Relaxed structures from a DFT study of SiH2Cl adsorbed on Si-terminated tetragonal MoSi2(112) precovered with 1.8 C6H6 per nm²

They can include metastable forms and reference structures, such as a clean host or a free molecule. Learned potentials proposed many of the starting structures, and made any amorphous part.

A slab (C18ClH20Mo32Si81), relaxed in rev-vdW-DF2 with the first 64 atoms held:
152
Lattice="12.8556 0 0 -0.0108 12.8556 0 0 0 25" pbc="T T F"
Si 0.033 0.033 6
Si 6.461 0.033 6
Si 3.244 3.247 6
Si 9.672 3.247 6
Si 0.028 6.461 6
Si 6.456 6.461 6
Si 3.239 9.675 6
Si 9.667 9.675 6
Si 4.03 0.817 6.673
Si 10.458 0.817 6.673
Si 0.814 4.031 6.673
Si 7.242 4.031 6.673
Si 4.025 7.245 6.673
Si 10.453 7.245 6.673
Si 0.808 10.459 6.673
Si 7.236 10.459 6.673
Mo 1.63 1.631 7.321
Mo 8.058 1.631 7.321
Mo 4.841 4.845 7.321
Mo 11.269 4.845 7.321
Mo 1.624 8.059 7.321
Mo 8.052 8.059 7.321
Mo 4.836 11.273 7.321
Mo 11.263 11.273 7.321
Si 5.657 2.445 7.968
Si 12.085 2.445 7.968
Si 2.44 5.659 7.968
Si 8.868 5.659 7.968
Si 5.652 8.873 7.968
Si 12.079 8.873 7.968
Si 2.435 12.087 7.968
Si 8.863 12.087 7.968
Si 0.015 0.015 8.641
Si 6.443 0.015 8.641
Si 3.226 3.229 8.641
Si 9.654 3.229 8.641
Si 0.01 6.443 8.641
Si 6.438 6.443 8.641
Si 3.221 9.657 8.641
Si 9.649 9.657 8.641
Mo 4.042 0.829 9.289
Mo 10.47 0.829 9.289
Mo 0.826 4.043 9.289
Mo 7.253 4.043 9.289
Mo 4.037 7.257 9.289
Mo 10.465 7.257 9.289
Mo 0.82 10.471 9.289
Mo 7.248 10.471 9.289
Si 1.642 1.643 9.937
Si 8.069 1.643 9.937
Si 4.853 4.857 9.937
Si 11.281 4.857 9.937
Si 1.636 8.071 9.937
Si 8.064 8.071 9.937
Si 4.847 11.285 9.937
Si 11.275 11.285 9.937
Si 5.639 2.427 10.609
Si 12.066 2.427 10.609
Si 2.422 5.641 10.609
Si 8.85 5.641 10.609
Si 5.633 8.855 10.609
Si 12.061 8.855 10.609
Si 2.417 12.069 10.609
Si 8.845 12.069 10.609
Mo 0.018 0.018 11.23
Mo 6.444 0.027 11.232
Mo 0.01 6.445 11.23
Mo 3.231 3.225 11.27
Mo 9.651 3.227 11.254
Mo 6.437 6.441 11.254
Mo 9.644 9.649 11.262
Mo 3.217 9.652 11.262
Si 7.228 4.032 11.847
Si 4.018 0.821 11.875
Si 10.453 0.817 11.873
Si 0.813 4.02 11.876
Si 4.023 7.242 11.877
Si 10.443 7.249 11.873
Si 7.244 10.448 11.876
Si 0.814 10.45 11.877
Si 1.646 1.642 12.742
Si 8.081 1.627 12.703
Si 1.627 8.07 12.713
Si 4.825 4.853 12.762
Si 11.282 4.867 12.76
Si 8.056 8.062 12.782
Si 4.855 11.286 12.758
Si 11.276 11.283 12.751
Mo 12.057 2.408 13.129
Mo 2.394 5.637 13.131
Mo 12.052 8.842 13.136
Mo 5.626 8.857 13.133
Mo 2.401 12.055 13.136
Mo 8.832 12.058 13.134
Mo 5.624 2.404 13.169
Mo 8.837 5.621 13.156
Si 0.093 0.09 13.812
Si 6.52 0.079 13.816
Si 0.083 6.523 13.822
Si 6.445 6.496 13.843
Si 9.738 3.209 13.867
Si 3.238 3.266 13.882
Si 3.242 9.701 13.876
Si 9.674 9.688 13.876
Si 7.306 3.896 14.286
Si 3.937 7.265 14.447
Si 4.11 0.579 14.489
Si 10.557 0.584 14.481
Si 0.586 4.118 14.482
Si 10.539 7.069 14.469
Si 0.591 10.545 14.484
Si 7.037 10.554 14.489
C 4.555 0.215 16.435
C 10.996 0.231 16.436
C 0.152 4.539 16.424
C 10.958 6.669 16.413
C 0.22 10.997 16.435
C 6.676 11.026 16.435
C 12.43 0.537 16.637
C 5.981 0.555 16.634
C 11.559 4.263 16.634
C 10.624 5.237 16.634
C 0.481 5.962 16.65
C 12.398 6.944 16.638
C 0.524 12.431 16.636
C 6.952 12.471 16.624
C 5.249 10.698 16.69
C 11.639 10.697 16.678
C 4.273 11.628 16.684
C 10.685 11.65 16.68
H 7.99 12.79 16.739
H 6.243 1.61 16.75
H 12.727 1.581 16.759
H 11.25 3.229 16.795
H 9.573 4.981 16.788
H 1.527 6.223 16.813
Si 4.311 6.952 16.755
H 12.715 7.979 16.782
H 1.568 12.729 16.757
H 4.999 9.653 16.886
H 11.352 9.658 16.851
H 3.242 11.32 16.869
H 9.646 11.364 16.852
H 3.879 0.884 16.994
H 10.331 0.908 17
H 0.81 3.863 16.997
H 10.298 7.348 16.979
H 0.896 10.332 17.001
H 7.365 10.379 17.004
Cl 4.138 4.905 17.202
H 5.688 7.338 17.199
H 3.324 7.646 17.65

A slab (C18ClH20Mo32Si81), relaxed in rev-vdW-DF2 with the first 64 atoms held:
152
Lattice="12.8556 0 0 -0.0108 12.8556 0 0 0 25" pbc="T T F"
Si 0.033 0.033 6
Si 6.461 0.033 6
Si 3.244 3.247 6
Si 9.672 3.247 6
Si 0.028 6.461 6
Si 6.456 6.461 6
Si 3.239 9.675 6
Si 9.667 9.675 6
Si 4.03 0.817 6.673
Si 10.458 0.817 6.673
Si 0.814 4.031 6.673
Si 7.242 4.031 6.673
Si 4.025 7.245 6.673
Si 10.453 7.245 6.673
Si 0.808 10.459 6.673
Si 7.236 10.459 6.673
Mo 1.63 1.631 7.321
Mo 8.058 1.631 7.321
Mo 4.841 4.845 7.321
Mo 11.269 4.845 7.321
Mo 1.624 8.059 7.321
Mo 8.052 8.059 7.321
Mo 4.836 11.273 7.321
Mo 11.263 11.273 7.321
Si 5.657 2.445 7.968
Si 12.085 2.445 7.968
Si 2.44 5.659 7.968
Si 8.868 5.659 7.968
Si 5.652 8.873 7.968
Si 12.079 8.873 7.968
Si 2.435 12.087 7.968
Si 8.863 12.087 7.968
Si 0.015 0.015 8.641
Si 6.443 0.015 8.641
Si 3.226 3.229 8.641
Si 9.654 3.229 8.641
Si 0.01 6.443 8.641
Si 6.438 6.443 8.641
Si 3.221 9.657 8.641
Si 9.649 9.657 8.641
Mo 4.042 0.829 9.289
Mo 10.47 0.829 9.289
Mo 0.826 4.043 9.289
Mo 7.253 4.043 9.289
Mo 4.037 7.257 9.289
Mo 10.465 7.257 9.289
Mo 0.82 10.471 9.289
Mo 7.248 10.471 9.289
Si 1.642 1.643 9.937
Si 8.069 1.643 9.937
Si 4.853 4.857 9.937
Si 11.281 4.857 9.937
Si 1.636 8.071 9.937
Si 8.064 8.071 9.937
Si 4.847 11.285 9.937
Si 11.275 11.285 9.937
Si 5.639 2.427 10.609
Si 12.066 2.427 10.609
Si 2.422 5.641 10.609
Si 8.85 5.641 10.609
Si 5.633 8.855 10.609
Si 12.061 8.855 10.609
Si 2.417 12.069 10.609
Si 8.845 12.069 10.609
Mo 6.455 0.017 11.232
Mo 0.012 6.444 11.23
Mo 6.44 6.446 11.229
Mo 0.013 0.015 11.254
Mo 3.219 3.225 11.262
Mo 9.652 3.226 11.254
Mo 3.216 9.654 11.263
Mo 9.645 9.662 11.27
Si 10.458 0.804 11.848
Si 4.019 0.826 11.876
Si 0.818 4.022 11.874
Si 7.242 4.026 11.873
Si 10.442 7.244 11.875
Si 4.016 7.251 11.878
Si 7.239 10.448 11.875
Si 0.806 10.457 11.876
Si 8.053 1.655 12.703
Si 1.635 8.063 12.716
Si 8.063 8.076 12.741
Si 1.633 1.636 12.783
Si 4.851 4.86 12.752
Si 11.29 4.859 12.76
Si 4.849 11.294 12.759
Si 11.27 11.258 12.762
Mo 5.628 2.417 13.134
Mo 2.409 5.632 13.137
Mo 8.831 5.633 13.129
Mo 5.619 8.84 13.136
Mo 12.057 8.828 13.13
Mo 2.419 12.062 13.132
Mo 12.046 2.414 13.156
Mo 8.821 12.054 13.17
Si 0.067 0.025 13.843
Si 6.505 0.095 13.816
Si 0.087 6.518 13.821
Si 6.511 6.524 13.811
Si 3.256 3.256 13.875
Si 9.634 3.315 13.867
Si 3.263 9.68 13.876
Si 9.685 9.67 13.883
Si 10.319 0.883 14.287
Si 0.82 10.382 14.446
Si 4.121 0.626 14.486
Si 0.627 4.124 14.469
Si 7.006 4.138 14.482
Si 4.108 7.036 14.485
Si 10.53 7.033 14.482
Si 6.989 10.545 14.492
C 4.589 0.268 16.432
C 0.226 4.543 16.413
C 6.662 4.586 16.439
C 10.957 6.599 16.423
C 4.568 6.673 16.437
C 6.624 10.993 16.438
C 6.034 0.545 16.622
C 11.648 4.213 16.633
C 10.678 5.151 16.633
C 0.505 5.981 16.635
C 6.966 6.022 16.633
C 12.382 6.923 16.646
C 6.003 6.981 16.632
C 6.964 12.419 16.634
H 6.353 1.584 16.733
C 5.226 4.285 16.688
C 4.271 5.237 16.686
H 6.3 8.025 16.749
C 5.181 10.721 16.687
C 4.251 11.698 16.69
H 8.019 12.682 16.75
H 11.387 3.163 16.788
H 9.642 4.845 16.793
H 1.542 6.295 16.776
H 8.009 6.322 16.753
H 12.645 7.97 16.806
Si 0.506 10.754 16.756
H 4.942 3.245 16.864
H 3.232 4.95 16.861
H 4.873 9.691 16.873
H 3.206 11.448 16.884
H 3.94 0.958 16.999
H 0.903 3.88 16.98
H 7.341 3.924 17.002
H 10.283 7.257 16.997
H 3.905 7.351 17.002
H 7.292 10.318 16.999
Cl 11.312 10.6 17.193
H 0.902 12.129 17.198
H 1.188 9.763 17.655

A slab (C18ClH20Mo32Si81), relaxed in rev-vdW-DF2 with the first 64 atoms held:
152
Lattice="12.8556 0 0 -0.0108 12.8556 0 0 0 25" pbc="T T F"
Si 0.033 0.033 6
Si 6.461 0.033 6
Si 3.244 3.247 6
Si 9.672 3.247 6
Si 0.028 6.461 6
Si 6.456 6.461 6
Si 3.239 9.675 6
Si 9.667 9.675 6
Si 4.03 0.817 6.673
Si 10.458 0.817 6.673
Si 0.814 4.031 6.673
Si 7.242 4.031 6.673
Si 4.025 7.245 6.673
Si 10.453 7.245 6.673
Si 0.808 10.459 6.673
Si 7.236 10.459 6.673
Mo 1.63 1.631 7.321
Mo 8.058 1.631 7.321
Mo 4.841 4.845 7.321
Mo 11.269 4.845 7.321
Mo 1.624 8.059 7.321
Mo 8.052 8.059 7.321
Mo 4.836 11.273 7.321
Mo 11.263 11.273 7.321
Si 5.657 2.445 7.968
Si 12.085 2.445 7.968
Si 2.44 5.659 7.968
Si 8.868 5.659 7.968
Si 5.652 8.873 7.968
Si 12.079 8.873 7.968
Si 2.435 12.087 7.968
Si 8.863 12.087 7.968
Si 0.015 0.015 8.641
Si 6.443 0.015 8.641
Si 3.226 3.229 8.641
Si 9.654 3.229 8.641
Si 0.01 6.443 8.641
Si 6.438 6.443 8.641
Si 3.221 9.657 8.641
Si 9.649 9.657 8.641
Mo 4.042 0.829 9.289
Mo 10.47 0.829 9.289
Mo 0.826 4.043 9.289
Mo 7.253 4.043 9.289
Mo 4.037 7.257 9.289
Mo 10.465 7.257 9.289
Mo 0.82 10.471 9.289
Mo 7.248 10.471 9.289
Si 1.642 1.643 9.937
Si 8.069 1.643 9.937
Si 4.853 4.857 9.937
Si 11.281 4.857 9.937
Si 1.636 8.071 9.937
Si 8.064 8.071 9.937
Si 4.847 11.285 9.937
Si 11.275 11.285 9.937
Si 5.639 2.427 10.609
Si 12.066 2.427 10.609
Si 2.422 5.641 10.609
Si 8.85 5.641 10.609
Si 5.633 8.855 10.609
Si 12.061 8.855 10.609
Si 2.417 12.069 10.609
Si 8.845 12.069 10.609
Mo 0.018 0.015 11.231
Mo 6.445 0.019 11.229
Mo 6.451 6.444 11.23
Mo 3.222 3.226 11.262
Mo 9.651 3.233 11.271
Mo 0.008 6.44 11.26
Mo 3.213 9.652 11.261
Mo 9.647 9.653 11.252
Si 10.455 7.23 11.848
Si 4.023 0.823 11.878
Si 10.446 0.816 11.875
Si 0.811 4.03 11.881
Si 7.245 4.018 11.875
Si 4.015 7.253 11.876
Si 0.813 10.449 11.873
Si 7.236 10.453 11.871
Si 1.643 1.633 12.712
Si 8.069 1.646 12.745
Si 8.049 8.082 12.7
Si 11.277 4.827 12.759
Si 4.856 4.867 12.755
Si 1.628 8.063 12.784
Si 4.846 11.288 12.751
Si 11.287 11.284 12.758
Mo 5.625 2.412 13.136
Mo 12.064 2.395 13.134
Mo 2.429 5.634 13.135
Mo 5.624 8.844 13.13
Mo 2.404 12.059 13.136
Mo 8.823 12.056 13.125
Mo 8.827 5.626 13.168
Mo 12.043 8.841 13.154
Si 0.1 0.085 13.828
Si 6.517 0.094 13.813
Si 6.503 6.523 13.813
Si 9.693 3.244 13.88
Si 3.281 3.251 13.878
Si 0.069 6.448 13.855
Si 3.253 9.681 13.875
Si 9.628 9.741 13.865
Si 10.307 7.321 14.285
Si 0.876 3.906 14.444
Si 4.114 0.599 14.488
Si 10.553 0.554 14.473
Si 6.991 4.12 14.489
Si 4.124 7.058 14.489
Si 0.644 10.533 14.469
Si 6.998 10.56 14.48
C 10.94 0.104 16.416
C 4.565 0.23 16.437
C 6.646 4.576 16.434
C 4.622 6.725 16.43
C 0.229 10.94 16.412
C 6.645 10.997 16.436
C 6 0.536 16.636
C 7 6 16.618
C 6.07 6.992 16.602
C 11.655 10.585 16.619
C 10.668 11.507 16.613
C 0.483 12.38 16.65
C 6.951 12.432 16.637
C 12.354 0.448 16.662
C 5.203 4.319 16.695
C 4.284 5.305 16.7
H 8.058 6.256 16.724
H 6.401 8.027 16.704
C 5.209 10.696 16.681
C 4.255 11.65 16.68
H 12.603 1.494 16.843
H 6.294 1.581 16.757
Si 0.577 4.269 16.751
H 11.411 9.53 16.767
H 9.635 11.185 16.763
H 1.51 12.715 16.813
H 7.995 12.727 16.76
H 4.883 3.294 16.895
H 3.243 5.067 16.914
H 4.924 9.657 16.858
H 3.216 11.364 16.855
H 10.245 0.746 16.984
H 3.899 0.909 16.997
H 7.313 3.898 16.993
H 3.985 7.424 17
H 0.911 10.283 16.978
H 7.323 10.333 17
H 12.02 4.003 17.173
H 0.954 5.644 17.211
Cl 1.767 2.957 17.899
